Computed values

formula; functional; remark; adsorption energy referenced to the isolated gas-phase atom (negative if bound) [eV]
single molybdenum adatom on Ta(110) whose surface layer is a quarter Au; r2SCAN+rVV10; "this method missed its lab check on metal adatoms; the added element's arrangement is assumed"; -4.609
Co monomer on a monolayer of Cu strained pseudomorphically to Ru(0001); RPBE; "the same calculation in r2SCAN+rVV10 missed its lab check on metal adatoms; the added element's arrangement is assumed"; -2.484